First-principles data

* a-InGaZnO₄ (cooling rate 3 K/ps), O vacancy (charge +1; the missing O was bonded to 2 In and 1 Ga; nearest metals Ga at 1.7 Å, In at 1.9 Å, In at 2.4 Å, Zn at 3.2 Å and Zn at 3.3 Å): r2SCAN meta-GGA (remark: not checked against measurements; a learned potential made the glass; this form is never the stable one in HSE06) standard deviation of the full EPR spectrum due to In, Ga and H hyperfine splittings 115.7 mT, rms EPR linewidth ΔB_rms (whole pattern, In, Ga and H hyperfine structure, top-contributing nucleus left out) 45.4 mT, fractional spin participation ratio in a supercell of approximately 170 atoms 0.051
* non-crystalline In-Ga oxide of metal composition In:Ga = 1:1, interstitial H (charge 0; as H on metal; nearest metals Ga at 1.9 Å, Ga at 2.5 Å, In at 2.7 Å, Ga at 2.7 Å and In at 2.7 Å): LAK on r²SCAN geometries (remark: not checked against measurements; a learned potential made the glass; this form is never the stable one in HSE06) standard deviation of the full EPR spectrum due to In, Ga and H hyperfine splittings 25.3 mT, rms EPR linewidth ΔB_rms (whole pattern, In, Ga and H hyperfine structure, top-contributing nucleus left out) 14.9 mT, fractional spin participation ratio in a supercell of approximately 180 atoms 0.024
* amorphous mixed oxide of indium, gallium and zinc in the atomic proportions 2:1:2, interstitial H (charge 0; as H on metal; nearest metals Zn at 1.7 Å, Ga at 2.0 Å, In at 2.9 Å, In at 3.0 Å and Ga at 3.2 Å): LAK on r²SCAN geometries (remark: not checked against measurements; a learned potential made the glass; the structure isn't a minimum in HSE06; this form is never the stable one in HSE06) standard deviation of the full EPR spectrum due to In, Ga and H hyperfine splittings 15.5 mT, rms EPR linewidth ΔB_rms (whole pattern, In, Ga and H hyperfine structure, top-contributing nucleus left out) 7.5 mT, fractional spin participation ratio in a supercell of approximately 160 atoms 0.044
* amorphous Ga₂O₃, O vacancy holding one H (charge 0; with one electron trapped on metals): HSE06 on r²SCAN geometries (remark: not checked against measurements; a learned potential made the glass; such forms are almost never the stable ones; some sites may ionize in a larger cell) site-averaged root-mean-square width of the overall ESR hyperfine envelope from In, Ga and H nuclei (23 sites) 111.9 mT, σ of the entire EPR pattern (In, Ga and H hfs), min of 23 sites 41.4 mT, standard deviation σ of the entire electron paramagnetic resonance spectrum due to indium, gallium and hydrogen hyperfine splittings, largest of 23 sites 191.5 mT, 1σ spread among 23 sites in the standard deviation of the whole electron spin resonance pattern due to indium, gallium and hydrogen hyperfine splittings 42.5 mT
* amorphous In₂O₃, O vacancy (charge +1; the missing O was bonded to 4 In; nearest metals In at 1.9 Å, In at 2.2 Å, In at 2.2 Å, In at 2.7 Å and In at 4.0 Å): LAK on r²SCAN geometries (remark: not checked against measurements; a learned potential made the glass; it may ionize in a larger cell; this form is never the stable one in HSE06) standard deviation of the full EPR spectrum due to In, Ga and H hyperfine splittings 372.9 mT, rms EPR linewidth ΔB_rms (whole pattern, In, Ga and H hyperfine structure, top-contributing nucleus left out) 20.6 mT, fractional spin participation ratio in a supercell of approximately 180 atoms 0.041
* non-crystalline In-Ga oxide of metal composition In:Ga = 1:5, O vacancy (charge +1; the missing O was bonded to 3 Ga; nearest metals Ga at 1.7 Å, Ga at 1.9 Å, Ga at 2.2 Å, Ga at 3.4 Å and Ga at 3.5 Å): LAK on r²SCAN geometries (remark: not checked against measurements; a learned potential made the glass; this form is never the stable one in HSE06) standard deviation of the full EPR spectrum due to In, Ga and H hyperfine splittings 63.7 mT, rms EPR linewidth ΔB_rms (whole pattern, In, Ga and H hyperfine structure, top-contributing nucleus left out) 38.8 mT, fractional spin participation ratio in a supercell of approximately 180 atoms 0.043
* amorphous mixed oxide of indium, gallium and zinc in the atomic proportions 1:2:1, O vacancy holding one H (charge 0; as H on metal; the missing O was bonded to 1 In and 2 Ga; nearest metals Ga at 1.9 Å, In at 2.6 Å, Ga at 2.7 Å, In at 3.0 Å and In at 3.6 Å): LAK on r²SCAN geometries (remark: not checked against measurements; a learned potential made the glass; this form is never the stable one in HSE06) standard deviation of the full EPR spectrum due to In, Ga and H hyperfine splittings 797.0 mT, rms EPR linewidth ΔB_rms (whole pattern, In, Ga and H hyperfine structure, top-contributing nucleus left out) 10.6 mT, fractional spin participation ratio in a supercell of approximately 170 atoms 0.025
* amorphous In-Ga-Zn oxide (In:Ga:Zn = 5:1:6), O vacancy (charge +1; the missing O was bonded to 2 In and 2 Zn; nearest metals Zn at 2.0 Å, In at 2.0 Å, In at 2.1 Å, Zn at 2.2 Å and Zn at 3.1 Å): LAK on r²SCAN geometries (remark: not checked against measurements; a learned potential made the glass; it may ionize in a larger cell; this form is never the stable one in HSE06) standard deviation of the full EPR spectrum due to In, Ga and H hyperfine splittings 136.1 mT, rms EPR linewidth ΔB_rms (whole pattern, In, Ga and H hyperfine structure, top-contributing nucleus left out) 26.0 mT, fractional spin participation ratio in a supercell of approximately 160 atoms 0.074